r2SCAN+U predicts that PbCrO$_3$ (Pm-3m, #221) has a plasma energy of 2.65 eV, a root mean square (RMS) electron velocity on the Fermi surface of 2.39 ×10⁵ m/s, an interconnect figure of merit ρλ of 19.4 ×10⁻¹⁶ Ω m² and a transport spin polarisation of 100 %.
DFT-r2SCAN predicts that Ba$_2$Ir$_7$O$_{18}$ (P-1, #2) has a compression modulus of 146 GPa.
r2SCAN+rVV10 gives C$_6$H$_6$N$_2$O$_2$ (P2$_1$/c, #14) a B/G of 2.20, a longitudinal sound velocity v$_L$ of 4.84 km/s, a transverse elastic wave velocity v$_t$ of 2.58 km/s, an average sound speed v$_{avg}$ of 2.88 km/s, a Debye temperature T$_D$ of 413 K and a minimal lattice thermal conductivity (k$_{min}$) of 1.3 W/mK.
r2SCAN+rVV10 predicts that Sb3O4F (Cc) has a principal EFG component V$_{zz}$ at the F site of 9.06 ×10²¹ V/m² and an asymmetry parameter η of the F EFG tensor of 0.20.
DFT-r2SCAN predicts that Pd4Te (P-421c) (remark: metallic, and in good metals electrons carry most of the heat) has a B/G of 5.14, a longitudinal sound velocity v$_L$ of 4.05 km/s, a transverse elastic wave velocity v$_t$ of 1.59 km/s, an average sound speed v$_{avg}$ of 1.81 km/s, a Debye temperature T$_D$ of 208 K and a minimal lattice thermal conductivity (k$_{min}$) of 0.61 W/mK.
r2SCAN shifted to the HSE06 gap gives CsGaSn2F8 (P-1) an index of refraction at 41° to the a-axis for a wavelength of 589 nm of 1.61, a 589 nm refractive index along an indicatrix axis inclined at 48° to b of 1.66 and a principal refractive index at 589 nm (axis nearly normal to the ab plane) of 1.88.
DFT-r2SCAN gives L10 MnGa (P4/mmm, #123) (remark: metallic, and in good metals electrons carry most of the heat) a κ$_e$ at 300 K (Wiedemann–Franz, PBEsol) of 37 W/mK, a B/G of 1.46, a longitudinal sound velocity v$_L$ of 5.12 km/s, a transverse elastic wave velocity v$_t$ of 3.06 km/s, an average sound speed v$_{avg}$ of 3.39 km/s, a Debye temperature T$_D$ of 417 K and a minimal lattice thermal conductivity (k$_{min}$) of 1.1 W/mK.
r2SCAN+rVV10 shifted to the HSE06 gap gives Cs$_2$NpO$_2$Br$_4$ (C2/m, #12) a long-wavelength refractive index of 1.83, a high-frequency dielectric constant ε$_∞$ of 3.33, a refractive index at a wavelength of 589 nm of 1.89, an optical birefringence (λ → ∞) of 0.105, a double refraction for 589 nm light of 0.169 and a direct absorption edge (α = 1 μm⁻¹) of 3.08 eV.
r2SCAN+U predicts that NiCoP$_4$O$_{12}$ (C2/c, #15) has a principal EFG component V$_{zz}$ at the Ni site of -2.39 ×10²¹ V/m², an asymmetry parameter η of the Ni EFG tensor of 0.42, a Ni NQCC (absolute value) of 9.35 MHz, a highest ν$_{NQR}$(Ni) of 4.81 MHz, a principal EFG component V$_{zz}$ at the Co site of 8.90 ×10²¹ V/m² and an asymmetry parameter η of the Co EFG tensor of 0.36.
r2SCAN+U predicts that Ni$_2$(SO$_4$)$_3$ (R-3, #148) has a compression modulus of 41 GPa.
DFT-r2SCAN gives La$_2$PdCuZn$_4$ (Amm2, #38) a compression modulus of 76 GPa.
DFT-r2SCAN gives Ba$_2$Mg$_3$Sn$_4$ (C2/m, #12) an average partial charge on barium by Bader partitioning of 1.24 e, an average partial charge on magnesium by Bader partitioning of 1.44 e and an average partial charge on tin by Bader partitioning of -1.70 e.
r2SCAN+rVV10 gives Y6As2PTe3 (C2/m) an absorption cross section per unit volume of a small sphere in water from 400 to 700 nm of 10 μm²/μm³ and an absorption cross section per unit volume of a small sphere in water from 700 to 1350 nm of 15 μm²/μm³.
r2SCAN+U predicts that BaCoV2O8 (P-3) has a μ_Co of 0.95 μB.
DFT-r2SCAN gives ZrRh$_4$Al$_3$ (R-3m, #166) an absorption cross section per unit volume of a small sphere in water from 400 to 700 nm of 14 μm²/μm³ and an absorption cross section per unit volume of a small sphere in water from 700 to 1350 nm of 6.3 μm²/μm³.
DFT-r2SCAN gives Sr$_3$InGa$_3$ (C2/m, #12) a formation energy from the elements of -0.52 eV atom⁻¹.
DFT-r2SCAN predicts that Ni$_3$V$_2$Se$_8$ (Pbam, #55) has a principal EFG component V$_{zz}$ at the V site of -3.70 ×10²¹ V/m², an asymmetry parameter η of the V EFG tensor of 0.62, a V NQCC (absolute value) of 4.66 MHz and a highest ν$_{NQR}$(V) of 0.958 MHz.
DFT-r2SCAN gives Sc$_3$Al (Immm, #71) a mean atomic volume of 22.1 Å³ per atom.
DFT-r2SCAN predicts that Mn$_2$Pd$_7$Au$_2$ (Imm2, #44) has a magnetic moment of 0.00 μB per atom.
DFT-r2SCAN gives MgTa2Ru5B2 (P4/mbm) a ħω_p (intraband, unscreened) of 3.58 eV, an unscreened plasma energy (minimum over polarisation directions) of 2.60 eV, an absorptance averaged over the solar spectrum in the opaque limit of 47 %, a luminous transmittance of a 10 nm thick film of 16 %, a hyperbolic spectral bandwidth Δ(ħω) of 0.00 eV and an interband ε$_2$ averaged over 800–2500 nm of 25.
r2SCAN+rVV10 predicts that NH$_4$C$_2$HO$_4$ (P2$_1$/c, #14) has an energy separation ΔE to the next valence band of 0.00 eV.
DFT-r2SCAN predicts that Ag$_2$MnPuO$_6$ (R-3, #148) has an effective mass of electrons in the (001) plane of 2.3 m0 and an effective electron mass in the c direction of 2.0 m0.
DFT-r2SCAN gives La$_4$Mg$_5$Ge$_6$ (Cmc2$_1$, #36) a shear modulus of elasticity of 46.2 GPa, an E of 111 GPa, a lateral contraction ratio ν of 0.20, a theoretical density of 4.99 g/cc, a bulk modulus of 61.2 GPa and a universal anisotropy index A^U of 0.05.
DFT-r2SCAN predicts that ordered IrGe$_{0.25}$Si$_{0.75}$ (Pm, #6) has a first-neighbor distance r(Ir–Si) of 2.39 Å and a first-neighbor distance r(Ir–Ge) of 2.46 Å.
r2SCAN+rVV10 predicts that CuP15 (P-1) has a compression modulus of 30 GPa.
r2SCAN shifted to the HSE06 gap predicts that Y$_2$GeTaN$_5$ (Cmc2$_1$, #36) has a calculated absorption onset relative to the band gap of 0.57 eV, a direct absorption edge (α = 10 μm⁻¹) of 2.73 eV, an absorption coefficient at 589 nm from direct transitions of 4.7 per μm and an ideal solar cell efficiency η (thickness L = 0.5 μm, direct absorption) of 19.1 %.
DFT-r2SCAN gives EuZr(BO$_3$)$_2$ (R-3, #148) an electron effective mass of 1.70 m0.
r2SCAN shifted to the HSE06 gap gives BaVS$_3$ (Cc, #9) a calculated absorption onset relative to the band gap of 0.09 eV, a direct absorption edge (α = 10 μm⁻¹) of 2.31 eV, an absorption coefficient at 589 nm from direct transitions of 0.13 per μm and an ideal solar cell efficiency η (thickness L = 0.5 μm, direct absorption) of 18.6 %.
r2SCAN+U shifted to the HSE06 gap predicts that Sr$_2$Fe$_2$O$_5$ (Pbam, #55) has a long-wavelength refractive index of 2.10, a high-frequency dielectric constant ε$_∞$ of 4.40, a refractive index at a wavelength of 589 nm of 2.18, an optical birefringence (λ → ∞) of 0.063, a double refraction for 589 nm light of 0.077 and an Abbe coefficient of 17.
r2SCAN+rVV10 predicts that TiNb$_2$Se$_2$S$_4$ (R3m, #160) has a formation energy from the elements of -1.20 eV atom⁻¹.
DFT-HSE06 predicts that Sr$_2$ScCrO$_6$ (C2/m, #12) has a calculated energy gap of 1.37 eV.
DFT-r2SCAN predicts that Ti$_3$Rh$_2$IrGa$_3$ (P-62m, #189) has a colour parameter L* of 77, a CIELAB a* (+ red, − green) of -1, a CIELAB yellow-blue coordinate b* of 4 and a C* value in CIELAB color space of 4.